DFT results

MgOs2O6 (space group P42/mnm), transition: Néel; r2SCAN linear response; mean-field Néel temperature T_N from linear-response theory: 1100 K; Weiss temperature from linear-response exchange parameters: -1148 K; spin-wave bandwidth (linear response): 304 meV; magnon velocity from linear response: 110.0 km s⁻¹